Computed values

According to r²SCAN+rVV10, the reaction SiH2Cl2 → SiH2Cl* + Cl* (dissociative adsorption) on adsorbate-free Re(0001) (surface supercell of 1.05 nm²) (remark: not checked against measurements) has a binding energy before reaction (negative if bound) of -3.01 eV and a reaction energy relative to the separated reactants of -3.58 eV. At the HSE06 on r²SCAN geometries level, wz-CdSe (P6_3mc) with 2.78% Ga substitution on the Cd sublattice, 4.9×10²⁰ cm⁻³ (periodically repeated neutral impurity, at the pure host's r2SCAN+rVV10 lattice constants, SOC not included) (remark: not checked against measurements) shows an E_F relative to the CB edge of 1.085 eV.